DFT results

With DFT (r2SCAN), we obtain for an O atom (bonded to 1 Ga and 2 Zn; to 1 Ga and 3 Zn without the defect; 3.13 Å from the defect) at interstitial H (charge -1; as H on metal; nearest metals In at 1.8 Å, In at 1.9 Å, Zn at 2.8 Å, Ga at 2.9 Å and Zn at 3.2 Å) in amorphous oxide with a metal composition of In:Ga:Zn = 5:1:3 (remark: not checked against measurements; a learned potential made the glass; usually not the lowest form at this charge; without the cell's charged background, about 0.2 eV higher per unit of positive charge; with the core hole its sign may differ) an initial-state contribution to the O 1s binding energy shift from the average over O atoms in the defect-free film of 0.14 eV and a defect-induced initial-state shift in the O 1s binding energy of the same atom of -0.20 eV.

Calculations on an O atom (bonded to 2 Ga and 1 Zn; 2.40 Å from the defect) at interstitial H (charge -1; as H on metal; nearest metals Ga at 1.6 Å, Ga at 2.5 Å, Zn at 2.6 Å, Ga at 2.9 Å and Ga at 3.1 Å) in amorphous ternary oxide containing gallium and zinc in a mole ratio of 2 to 1 with DFT (r2SCAN) (remark: not checked against measurements; a learned potential made the glass; usually not the lowest form at this charge; without the cell's charged background, about 0.2 eV higher per unit of positive charge; with the core hole its sign may differ) yield an initial-state contribution to the O 1s binding energy shift from the average over O atoms in the defect-free film of -0.11 eV and a defect-induced initial-state shift in the O 1s binding energy of the same atom of -0.21 eV.

Calculations on an O atom (bonded to 1 In and 2 Zn; to 1 In and 3 Zn without the defect; 2.98 Å from the defect) at interstitial H (charge -1; as a hydroxyl; nearest metals Zn at 2.5 Å, Zn at 2.7 Å, In at 2.8 Å, Zn at 2.8 Å and In at 3.1 Å) in amorphous ternary oxide containing indium and zinc in a mole ratio of 1 to 2 with DFT (r2SCAN) (remark: not checked against measurements; a learned potential made the glass; it may ionize in a larger cell; metals trap two of the electrons, and in HSE06 such forms are almost never as stable as charge +1; includes a lasting rearrangement of the glass; without the cell's charged background, about 0.2 eV higher per unit of positive charge; with the core hole its sign may differ) yield an initial-state contribution to the O 1s binding energy shift from the average over O atoms in the defect-free film of -0.53 eV and a defect-induced initial-state shift in the O 1s binding energy of the same atom of -0.50 eV.

With DFT (r2SCAN), we obtain for an O atom (bonded to 1 In and 3 Ga; 3.05 Å from the defect) at interstitial H (charge +1; as a hydroxyl; nearest metals Ga at 2.5 Å, In at 2.6 Å, Ga at 2.7 Å, In at 2.9 Å and Ga at 2.9 Å) in amorphous oxide with a metal composition of In:Ga:Zn = 2:3:1 (remark: not checked against measurements; a learned potential made the glass; without the cell's charged background, about 0.2 eV higher per unit of positive charge; with the core hole its sign may differ) an initial-state contribution to the O 1s binding energy shift from the average over O atoms in the defect-free film of 0.42 eV and a defect-induced initial-state shift in the O 1s binding energy of the same atom of -0.02 eV.